Simulation summary

* Rb₃K₂LiAs₂ in No. 166: PBEsol (remark: doubtful) direction-averaged optical dielectric constant 6.886, long-wavelength refractive index n∞ averaged over polarisation directions 2.624
* HfTiSn2S8 in P3m1: r²SCAN+D3(BJ) directional harmonic mean hole mass ⟨1/mh*⟩⁻¹ 1.344 m0